A fluorine interstitial defect neighboring a substitutional silicon dopant in Ge (at the measured lattice, charge -1, C3v symmetry, atom: the defect's Si, with 1 F and 4 Ge as neighbours) was studied in r²SCAN (remark: the cell may be too small; may depend on the cell's size and k-points), where its ω_E (stiffest axis, all other atoms clamped) equals 373 1/cm, its single-atom vibrational frequency along the axis of intermediate stiffness with all other atoms frozen equals 373 1/cm and its single-atom vibrational frequency in the softest direction with all other atoms frozen equals 331 1/cm.
Within r²SCAN+rVV10, polar orthorhombic (Pca21) ZrO2 ((011) film at +2% biaxial strain, uniform polarization reversal with the polar and spacer layers swapping roles) (remark: not checked against measurements) is found to have a transition-state energy for polarization switching, relative to the initial polar state of 42.4 meV per formula unit, a spontaneous polarization P_s (half the switched charge along c) of 47.7 μC/cm² and an out-of-plane spontaneous polarization of 33.0 μC/cm².
A Ga atom (bonded to 4 O at 1.82 to 1.87 Å) in amorphous In-Ga-Zn-O (In:Ga:Zn = 1:3:6) (melt-quench model no. 6, without defects) was studied in r²SCAN with semicore states (remark: such values missed their lab check; a learned potential made the glass), where its C_Q (e²qQ/h) of ⁷¹Ga equals 10.9 MHz.
Al(CH₃)₂Cl adsorbed on Al-terminated Al₃Ti(110) precovered with 17.9 Ti per nm² (surface cell area 1.4 nm²) was studied in optB88-vdW//rev-vdW-DF2 (remark: the same calculation in rev-vdW-DF2 missed its lab check on clean surfaces; the program warned about an electronic state; an adsorbate has partly split; an adsorbed state may be short-lived; it may split as it lands), where its E_ad (negative = bound) equals -3.70 eV.
A hydrogen interstitial defect neighboring boron on the nitrogen site in hexagonal BN (at the measured lattice, charge 0, spin 1/2, about Cs symmetry, nucleus: B with 1 H at 1.24 Å and 3 B at 1.59 to 1.69 Å, part of the defect and with the most spin) was studied in r²SCAN on HSE06 geometries (remark: in a test radical the isotropic part was over 25% off the all-electron value), where its isotropic component of the boron-11 hyperfine interaction equals 61.6 MHz and its ¹¹B anisotropic hyperfine constant b (A∥ = a + 2b) equals 33.2 MHz.
Vacancy-mediated migration of bismuth in W (No. 223) (substitutional on the W site, paired with V_W) was studied in optB86b-vdW on r²SCAN geometries (remark: not checked against measurements), where its diffusion barrier along [010] equals 3.82 eV, its upper bound on the migration barrier for three-dimensional diffusion equals 3.91 eV, its highest saddle-point energy for solute jumps, relative to the most stable solute–vacancy pair equals 2.71 eV and its impurity–vacancy binding energy (positive if attractive) equals 1.85 eV.
Zr at the Σ13 (510)[001] symmetric tilt grain boundary in bcc Mo (solute coverage of one atom per 0.76 nm²) was studied in r²SCAN (remark: only its sign was checked against measurements), where its Rice-Wang change in work of separation per solute atom, solute at its most stable site on either fracture surface (negative if embrittling) equals -0.06 eV and its work of separation with solute minus that without, per area (solute at the most stable site of either fracture surface) equals -0.01 J/m2.
Within HSE06 on r²SCAN geometries, a Zn atom (bonded to 5 O; 2.53 Å from the defect) at interstitial H (charge +1; as a hydroxyl; nearest metals Zn at 2.5 Å, Zn at 2.6 Å, In at 2.8 Å, In at 2.8 Å and In at 3.2 Å) in amorphous In-Ga-Zn-O (In:Ga:Zn = 2:1:2) (remark: such values missed their lab check; a learned potential made the glass; includes a lasting rearrangement of the glass) is found to have a nuclear quadrupole coupling constant C_Q of ⁶⁷Zn of -13.5 MHz.
A Ga atom (bonded to 4 O; 3.39 Å from the defect) at an O vacancy holding one H (charge +1; as H on metal; the missing O was bonded to 1 In and 2 Ga; nearest metals Ga at 2.0 Å, In at 2.1 Å, Ga at 3.0 Å, Ga at 3.1 Å and Ga at 3.6 Å) in amorphous indium gallium oxide with an atomic In:Ga ratio of 1:5 was studied in LAK on r²SCAN geometries (remark: such values missed their lab check; a learned potential made the glass), where its C_Q (e²qQ/h) of ⁷¹Ga equals 22.2 MHz.
Within optB88-vdW on rev-vdW-DF2 geometries, an ordered monolayer of the alcohol C12H26O (R-OH → RO* + H*, R = dodecyl, H* on a surface anion) on bare wurtzite ZnO(101̄0) (4.47 molecules/nm², 3 per cell) (remark: not checked against measurements; protons moved, so the layer isn't quite the equation's product) is found to have a SAM formation energy per molecule vs the unfunctionalized surface and gas-phase precursor (negative if exothermic) of -2.75 eV.
Within DD-PBE0 on HSE06 geometries, In on Ga's site next to Zn on Ga's site in wurtzite GaN (P63mc) (charge 0, spin 1/2, about Cs symmetry, nucleus: Ga with 4 N at 1.91 to 1.95 Å, 3.8 Å from the atom with the most spin, mean of 2 alike) (remark: the isotropic part lacks core polarization) is found to have a Fermi contact term for ⁶⁹Ga of -29.6 MHz and a Ga-69 dipolar hyperfine constant A_dip (A∥ = A_iso + 2A_dip) of -0.67 MHz.
Within PBEsol on r²SCAN geometries, antimony interstitial in amorphous Ti₃₇Al₂₇C₃₆ (initially placed in the largest voids and relaxed, averaged over sites) (remark: not checked against measurements; a learned potential made the glass; an estimate, as the glass settled further at some sites) is found to have a solution energy with bulk antimony as the reference state of 0.91 eV.